According to PET-OMat-S (machine-learned potential), MgHg5S6 (P3m1) has a V/N of 26.3 Å3/atom.
According to SevenNet-l3i5 (machine-learned potential), FeCo2Pt (Cm) ([001] axis strained uniaxially by +0.75%) has a V/N of 12.4 Å3/atom.
At the DFT (PBE) level, CaMn2Pb2 (I4/mmm) (spins ferromagnetic) shows a V/N of 25.5 Å3/atom.
At the DFT (LDA) level, rock-salt tin antimonide (Fm-3m) (+1% isotropic strain within the (001) plane) shows an electronic density of states near the Fermi level (within about 0.2 eV) of 0.453 states/eV per atom, a Fermi-surface average of vF of 13.37 10⁵ m/s, a strain energy Es of 2.775 meV atom⁻¹ and an average of the two in-plane principal stresses (tension taken as positive) of 1.544 GPa.
According to DFT (PBEsol), a sheet of CdGeI4 has a lowest zone-centre optic mode frequency (negative when imaginary) of 39.74 cm-1.
According to AM05, NbAl5 (P6_322) ([0001] axis strained uniaxially by +0.8%) has a V/N of 16.0 Å3/atom.
At the DFT (PBEsol) level, TaTiSi4 (Amm2) shows a density of 6.594 g/cm³, an avg. NN distance rNN of 2.506 Å, a lattice parameter along the a axis of 3.577 Å, a b-axis lattice constant of 3.533 Å, a c of 13.60 Å and an average nearest-neighbor distance at the 10-coordinate Ta site of 2.700 Å.
At the DFT (PBEsol) level, FeZnO2 (P-6m2) (remark: not the ground state) shows a magnetic moment per atom of 1.01 μB per atom.